Calculated properties

at 0 K, r²SCAN+rVV10 run on Ba2Ge2Te5 (space group Pna21) finished: max. clamped EO coefficient r_ij = 8.03 pm/V, largest product of refractive index cubed and clamped Pockels coefficient = 249.1 pm/V, maximum clamped electro-optic figure of merit n³r/ε (ε along the field) = 18.19 pm/V
at 0 K, r²SCAN run on In2Li2SiS6 (space group Cc, monoclinic) finished: max. clamped EO coefficient r_ij = 1.94 pm/V, maximum clamped n³r/ε (ε along the applied field) = 2.03 pm/V, maximum clamped electro-optic figure of merit n³r = 19.8 pm/V
at 0 K, r²SCAN run on Zn2MgSe3 (space group Cc, monoclinic) finished: max. clamped EO coefficient r_ij = 2.23 pm/V, maximum clamped n³r/ε (ε along the applied field) = 3.46 pm/V, maximum clamped electro-optic figure of merit n³r = 29.5 pm/V
at 0 K, r²SCAN run on Ga2Se3 (space group I41md, tetragonal) finished: max. clamped EO coefficient r_ij = 1.78 pm/V, maximum clamped n³r/ε (ε along the applied field) = 2.95 pm/V, maximum clamped electro-optic figure of merit n³r = 21.4 pm/V
at 0 K, r²SCAN run on KAsO3 (space group P212121, orthorhombic) finished: max. clamped EO coefficient r_ij = 0.71 pm/V, maximum clamped n³r/ε (ε along the applied field) = 0.35 pm/V, maximum clamped electro-optic figure of merit n³r = 2.7 pm/V
at 0 K, r²SCAN run on La3Zn3Ge2SbO14 (space group P3) finished: max. clamped EO coefficient r_ij = 3.88 pm/V, maximum clamped n³r/ε (ε along the applied field) = 1.88 pm/V, maximum clamped electro-optic figure of merit n³r = 28.09 pm/V
at 0 K, r²SCAN+rVV10 run on C10N2SeF6 (space group P21) finished: max. clamped EO coefficient r_ij = 1.88 pm/V, largest product of refractive index cubed and clamped Pockels coefficient = 14.4 pm/V, maximum clamped electro-optic figure of merit n³r/ε (ε along the field) = 3.73 pm/V
at 0 K, the Pockels tensor run on WSn2O5 (space group P21/c, monoclinic) finished: max. clamped EO coefficient r_ij = 0.00 pm/V, maximum clamped electro-optic figure of merit n³r/ε (ε along the field) = 0.00 pm/V, largest product of refractive index cubed and clamped Pockels coefficient = 0.00 pm/V